Within PBE+SOC, SnPd6GeSi in P-6 is found to have a DOS near E_F (about ±0.2 eV) of 0.222 states/eV per atom. Within PBE, BaSrTi2O6 (BST50) in Amm2 ((001) biaxial strain, ε = +3%) is found to have a calculated VBM–CBM gap of 2.00 eV. Experiment gives Ba0.5Sr0.5TiO3 (alloy, Pm-3m) an optical gap of 3.2 eV (film, spin-coated at 8000 rpm on Si(100), annealed 850 C, reflectance Tauc plot). Within PBE, ordered Ge0.25Si0.75 in P-4m2 ((100) biaxial strain, ε = +1%) is found to have a calculated VBM–CBM gap of 0.32 eV. SnRb8GeS8 in F-43m (uniaxial strain ∥ [001]: +1%) was studied in PBEsol, where its mean atomic volume equals 32.5 A^3/atom. Ni7Hf4Ge6 in Im-3m was studied in PBEsol, where its DOS near E_F (about ±0.4 eV) equals 0.742 states/eV per atom. Within r²SCAN+rVV10, NbSnSr2O6 in P4/mmm is found to have a DOS near E_F (about ±0.2 eV) of 0.347 states/eV per atom. Within PBEsol, Nb2PbBaO6 in P4/mmm is found to have a DOS near E_F (about ±0.2 eV) of 0.292 states/eV per atom. Within PBE, W in Im-3m is found to have a DOS near E_F (about ±0.2 eV) of 0.449 states/eV per atom, a Fermi velocity averaged over the Fermi surface of 7.863 10⁵ m/s, a Voigt–Reuss–Hill shear modulus of 149.8 GPa, a Young's modulus (Voigt–Reuss–Hill average) of 386.1 GPa, an elastic stiffness coefficient c11 of 514.4 GPa and an elastic stiffness coefficient c12 of 198.9 GPa. When it is measured, the shear modulus is 150 GPa (soft), the Young's modulus is 411 GPa (isotropic), the C11 is 501 GPa (bcc) and the C12 is 198 GPa (cubic, single crystal, 293 K). Cr2VTe4 in C2/m was studied in LDA, where its DOS near E_F (about ±0.2 eV) equals 0.650 states/eV per atom, its DOS spin polarization near E_F equals 31.02 % and its maximum site-projected spin moment equals 2.907 μB. Within PBE+U, FeCuLiO2 in Pnma is found to have a maximum site-projected spin moment of 3.680 μB. Within LDA, Pb2ZrTiO6 in Amm2 (-2% uniaxial strain along [010]) is found to have an effective mass of electrons of 0.32 m0. Within PBE, AlB2-type ScB2 in P6/mmm (at 12 GPa) is found to have a unit-cell parameter a of 3.091 Å, a c-axis length of 3.449 Å, a ρ_calc of 3.873 g cm⁻³, an average nearest-neighbor distance of 2.017 Å, a shortest bond length from Sc to its first coordination sphere of 2.482 Å and a d_max from Sc to its first coordination shell of 2.482 Å. Experimentally, ScB2 (hexagonal, P6/mmm) at ambient pressure has a = 3.146, c = 3.518 Å and a density of 3.67 g/cm³.